| compound | space group | functional | result |
|---|---|---|---|
| Th3Ru2Al4 | P-6 | DFT-r2SCAN | bulk modulus 106 GPa |
| (103) Cu<sub>2</sub>BeSiTe<sub>4</sub> surface | I-42m | r2SCAN+rVV10 | surface energy 0.61 J/m2 |
| rhodium zinc silicide (Rh<sub>4</sub>ZnSi<sub>2</sub>) | P4/mmm | r2SCAN, harmonic | lowest optical phonon at Γ (negative if imaginary) by r2SCAN 121 cm⁻¹; highest phonon at Γ without the LO shift by r2SCAN 382 cm⁻¹; lowest phonon among the waves that double the cell (negative if imaginary) by r2SCAN 65 cm⁻¹; most imaginary phonon (negative, or 0 if there is none) by r2SCAN 0 cm⁻¹; top of the phonon spectrum by r2SCAN 382 cm⁻¹; mean phonon frequency by r2SCAN 218 cm⁻¹ |
| strontium bismuth sulfide (SrBi<sub>4</sub>S<sub>7</sub>) | Cm | DFT-HSE06 | computed least direct gap 1.81 eV |